## InAl₂Ga₂As₅ (space group Imm2, No. 44)
PBEsol results
isotropic aggregate V_P: 4.956 km s⁻¹
v_t (polycrystal): 2.808 km s⁻¹
Debye temperature from elastic wave velocities: 323.5 K

## Mg₂Zn₂SnGeO₈ (space group C2/m, No. 12)
PBEsol results
isotropic aggregate V_P: 6.848 km s⁻¹
v_t (polycrystal): 3.721 km s⁻¹
Debye temperature from elastic wave velocities: 557.3 K

## La₃GaO (space group Pm3̄m, No. 221)
SevenNet-l3i5 (machine-learned potential) results
isotropic aggregate V_P: 3.636 km s⁻¹
v_t (polycrystal): 1.689 km s⁻¹
Debye temperature from elastic wave velocities: 191.8 K

## Ag3Au3TaNbS8 (space group C222)
PBEsol results
isotropic aggregate V_P: 3.158 km s⁻¹
v_t (polycrystal): 1.723 km s⁻¹
Debye temperature from elastic wave velocities: 194.0 K

## ordered Mg₀.₂₅Zn₀.₇₅Se (space group P4̄3m, No. 215)
PET-MAD-S 1.6 (machine-learned potential) results
isotropic aggregate V_P: 4.416 km s⁻¹
v_t (polycrystal): 2.355 km s⁻¹
Debye temperature from elastic wave velocities: 273.2 K

## TiMnAu₄ (space group C2/m, No. 12)
PBEsol results
isotropic aggregate V_P: 3.800 km s⁻¹
v_t (polycrystal): 1.706 km s⁻¹
Debye temperature from elastic wave velocities: 225.9 K

## Cd₆TeSe₅ (space group P31m, No. 157)
PBEsol results
isotropic aggregate V_P: 3.488 km s⁻¹
v_t (polycrystal): 1.605 km s⁻¹
Debye temperature from elastic wave velocities: 175.1 K

## Mg₂Zn₃CdSe₆ (space group P1, No. 1)
PBEsol results
isotropic aggregate V_P: 4.188 km s⁻¹
v_t (polycrystal): 2.051 km s⁻¹
Debye temperature from elastic wave velocities: 236.1 K

## CsRbThPbS4 (space group P2/m)
PBEsol results
isotropic aggregate V_P: 3.577 km s⁻¹
v_t (polycrystal): 2.001 km s⁻¹
Debye temperature from elastic wave velocities: 213.1 K

## Mg₂Cd₂Hg₂Te₅S (space group C2, No. 5)
PBEsol results
isotropic aggregate V_P: 3.222 km s⁻¹
v_t (polycrystal): 1.538 km s⁻¹
Debye temperature from elastic wave velocities: 162.2 K

## La₂NiZn (space group Fm3̄m, No. 225)
PET-OMat-S (machine-learned potential) results
isotropic aggregate V_P: 3.218 km s⁻¹
v_t (polycrystal): 1.329 km s⁻¹
Debye temperature from elastic wave velocities: 154.3 K

## Fe₇Pt (space group Im3̄m, No. 229)
EAM (force field) results
isotropic aggregate V_P: 5.533 km s⁻¹
v_t (polycrystal): 2.884 km s⁻¹
Debye temperature from elastic wave velocities: 425.3 K